r2SCAN meta-GGA run on strontium hexafluorotitanate (SrTiF6) (space group R-3m), -1.5% biaxial strain in the (0001) plane finished: a-axis length = 7.050 Å, lattice parameter c = 7.043 Å, D_calc = 4.100 g/cm^3, average nearest-neighbor distance = 1.955 Å, shortest center-to-vertex distance in the Ti coordination polyhedron = 1.863 Å, distance from Ti to its farthest first-shell neighbor = 1.863 Å
WC run on KRb3Se2 (space group P-4m2) finished: CBM effective mass = 0.31 m_e
r2SCAN meta-GGA run on MgSbSe2I (space group C2/m), -1.6% uniaxial strain along [100] finished: volume = 28.2 Å³ per atom
GGA-PBEsol run on PdCs2F3Cl (space group Amm2) finished: formation energy per atom = -2.00 eV atom⁻¹
r2SCAN+rVV10 run on FeVO3 (space group R3c) finished: net magnetic moment μ = 1.18 Bohr magnetons per atom [experiment: FeVO3 (phase not stated): saturation moment per atom 0.03 μB (4.2 K, at 11 kG, weak net moment, vibrating coil magnetometer)]
HSE06 hybrid DFT run on K2Rb3CsAs2 (space group P3m1) finished: volume = 42.2 Å³ per atom
rVV10 run on PtTaSe3Te (space group Cm), -1.2% biaxial strain in the (100) plane finished: softest optical mode frequency at q = 0 (negative if unstable) = 66.90 cm-1
r2SCAN meta-GGA run on Zn2Sc (space group P6/mmm), -3% biaxial strain in the (0001) plane finished: softest optical mode frequency at q = 0 (negative if unstable) = 118.2 cm-1
GGA-PBEsol run on Mn2GaC (space group C2/m) (remark: doubtful: it relaxed to a cell whose proportions differ from the given one's by over 8%) finished: longitudinal wave speed cL in a polycrystal = 6.152 km/s, S-wave velocity of the polycrystalline material = 3.147 km/s, θD from the mean sound velocity = 476.1 K
PBEsol+DMFT run on AuNi2Pt3 (space group P4/mmm), at 7.5 GPa finished: largest persistent d-electron local moment in the paramagnet = 0.333 μB, largest instantaneous d-shell moment m_inst = 1.057 μB, quasiparticle mass enhancement factor m*/mb = 1.502
r2SCAN meta-GGA run on AlCd2AgS4 (space group I-42m) finished: CBM effective mass = 0.20 m_e
GW (G0W0 from HSE06) run on TaLaBa2O6 (space group C2/m), -2% biaxial strain in the (001) plane finished: theoretical band gap Eg = 5.43 eV